First-principles data

r2SCAN+rVV10 run on low-cristobalite SiO2 (101) facet terminated by single silanols at 4.9/nm², O atom (in C4H10O2Sb; bonded to C and Sb; accepting an H bond from O) of the adsorbed product of the step O-H* + Sb(OEt)3 → O-Sb(OEt)2* + EtOH, 0.61 nm⁻² coverage (remark: the product may have lower forms) finished: interatomic distance between bonded O and C atoms = 1.44 Å, interatomic distance between bonded O and Sb atoms = 1.98 Å, H···acceptor distance of the hydrogen bond accepted from O = 1.65 Å, vertical offset Δz from the highest non-H atom of the pre-adsorption surface = 1.4 Å